r²SCAN run on low-density a-InGaZnO₄ (ρ = 5.53 g/cm³), Ga atom (bonded to 4 O; 3.97 Å from the defect) at an O vacancy (charge 0; the missing O was bonded to 1 In, 1 Ga and 1 Zn; nearest metals Zn at 2.2 Å, In at 2.2 Å, Ga at 2.6 Å, Zn at 3.2 Å and Zn at 3.3 Å) (remark: not checked against measurements; a learned potential made the glass; it may ionize in a larger cell; with the core hole its sign may differ) finished: ΔEB(Ga 1s, initial state) with respect to the pristine-film Ga average = -0.29 eV, Ga 1s BE shift (initial state only, same atom, defective minus pristine) = -0.13 eV